Simulation summary

Calculations on LiAsI4 in C2/c, no. 15 with r²SCAN+rVV10 yield a formation energy of -0.6 eV atom⁻¹.

With r²SCAN+rVV10 shifted to the HSE06 gap, we obtain for C16H15NO in P1, no. 1 an optical absorption edge at 1 μm⁻¹ (direct transitions only) of 4.70 eV, a computed absorption edge offset above Eg of 0.05 eV, an optical absorption edge at 10 μm⁻¹ (direct transitions only) of 5.01 eV, an α_dir(589 nm) of 0.00 per μm and a maximum theoretical PV efficiency for a 0.5-micrometer-thick absorber (direct absorption only) of 0.0 %.

With r²SCAN+U+rVV10, we obtain for TlRhVCl6 in P312, no. 149 a formation energy of -1.2 eV atom⁻¹.

Calculations on CrGeO4 in Cmmm with DFT (r2SCAN) yield a Curie temperature of 364 K, a TMF of 621 K, a ΘCW of 621 K and a magnon bandwidth of 304 meV.

With DFT (r2SCAN), we obtain for La2Pd4Al3Si in P-4m2 a mean atomic volume of 19 Å^3/atom.

With DFT (r2SCAN), we obtain for Ba2ScNpO6 in C2/m, no. 12 a valence-band effective DOS at 300 K of 1.2e+20 cm⁻³, an energy offset ΔE to the next same-spin valence band of 0.66 eV and an energy spacing ΔE between the α- and β-spin valence-band tops of 2.07 eV.

With r²SCAN+rVV10, we obtain for YGaCl in P-3m1, no. 164 a formation energy of -1.6 eV atom⁻¹.

Calculations on HgInGaTe4 in I-4, no. 82 with r²SCAN+rVV10 yield an in-plane (ab) electron effective mass of 0.11 m_0 and a me* along c of 0.17 m_0.